## Sc6CoSe2 (P-62m)
DFT (r2SCAN) results
energy of formation: -0.83 eV per atom

## Sc6Ni2Te (Immm)
DFT (r2SCAN) results
energy of formation: -0.45 eV per atom

## Ca2Mg3Rh (R-3m)
DFT (r2SCAN) results
energy of formation: -0.19 eV per atom

## Ba12Pd5Ag (C2/m)
r2SCAN+rVV10 results
energy of formation: -0.36 eV per atom

## Pd14ZnBi (P4/mmm)
DFT (r2SCAN) results
energy of formation: -0.15 eV per atom

## ScPdP (Pnma)
DFT (r2SCAN) results
energy of formation: -1.33 eV per atom

## Mg2RhTe (Cmcm)
DFT (r2SCAN) results
energy of formation: -0.64 eV per atom

## CsLiLa2O4 (Cmcm)
DFT (r2SCAN) results
energy of formation: -2.93 eV per atom

## Nb (Im-3m)
DFT (r2SCAN) results
energy of formation: 0.00 eV per atom

## La2Pd3AgSn4 (P-4m2)
DFT (r2SCAN) results
energy of formation: -0.77 eV per atom

## La2FePdSi4 (Amm2)
DFT (r2SCAN) results
energy of formation: -0.74 eV per atom

## RhCuAuZn (Pmmm)
DFT (r2SCAN) results
energy of formation: -0.21 eV per atom

## Sr2CuRuO6 (C2/m)
DFT (r2SCAN) results
energy of formation: -1.90 eV per atom

## RaAc2MnS5 (I4/mcm)
r2SCAN+rVV10 results
energy of formation: -2.24 eV per atom

## La5YN5 (C2/m)
DFT (r2SCAN) results
energy of formation: -1.42 eV per atom

## Sc3WFe8 (R3m)
DFT (r2SCAN) results
energy of formation: -0.06 eV per atom

## Hf4CO (P2_1/c)
DFT (r2SCAN) results
energy of formation: -1.30 eV per atom

## Ag3MgF6 (P2_1/c)
DFT (r2SCAN) results
energy of formation: -1.99 eV per atom

## MnRh4Ga3 (R-3m)
DFT (r2SCAN) results
energy of formation: -0.74 eV per atom

## Tl3Np3GeS8 (R-3m)
r2SCAN+rVV10 results
energy of formation: -1.23 eV per atom

## SrCa2Ge (Cmcm)
DFT (r2SCAN) results
energy of formation: -0.46 eV per atom

## KSn(C2O4)F (P2_1/c)
r2SCAN+rVV10 results
energy of formation: -1.68 eV per atom

## Ta2CuGa3 (P6_3/mmc)
DFT (r2SCAN) results
energy of formation: -0.28 eV per atom

## V2Ni5Ru (Pbam)
DFT (r2SCAN) results
energy of formation: -0.20 eV per atom